formula	space group	method	result
Pd₉La₈Se₁₂	I4̄2d, no. 122	DFT-HSE06	theoretical E_g (with SOC) 1.92 eV
MoW₃As₈Te₈	R3m, no. 160	DFT-HSE06	theoretical E_g (with SOC) 0.88 eV
AuBi₈Ba₈Cl₃₉	P2, no. 3	HSEsol	theoretical E_g (with SOC) 1.45 eV; density 3.65 g/cm^3; decomposition energy (negative if stable) 107 meV/atom
PdCd₁₅Te₁₅	Pc, no. 7	DFT-HSE06	theoretical E_g (with SOC) 0.89 eV
LiZn6Al17Te32	P1	DFT-HSE06	theoretical E_g (with SOC) 2.04 eV; density 4.68 g/cm^3; decomposition energy (negative if stable) 12 meV/atom
W₆La₃PbO₂₄	P1, no. 1	DFT-HSE06	theoretical E_g (with SOC) 2.31 eV; density 6.82 g/cm^3; decomposition energy (negative if stable) 38 meV/atom
Zr₁₅Mg₃₁Pb₂O₆₄	Pm, no. 6	DFT-HSE06	theoretical E_g (with SOC) 2.80 eV
Sn₁₂Al₂₃AgTe₁₂	P1, no. 1	HSEsol	theoretical E_g (with SOC) 0.48 eV; density 4.32 g/cm^3; decomposition energy (negative if stable) 94 meV/atom
K40Cu7SbO16Se8	Fmm2	HSEsol	theoretical E_g (with SOC) 1.63 eV; density 2.62 g/cm^3; decomposition energy (negative if stable) 18 meV/atom
GaBe₈Zn₃Te₁₂	P1, no. 1	r2SCANh	theoretical E_g (with SOC) 1.12 eV; decomposition energy (negative if stable) 62 meV/atom
Th₅LaK₂O₁₁N	Cm, no. 8	DFT-HSE06	theoretical E_g (with SOC) 3.83 eV; density 7.20 g/cm^3; decomposition energy (negative if stable) 100 meV/atom
Sr10PbBi4HfO24	P-1	DFT-HSE06	theoretical E_g (with SOC) 2.50 eV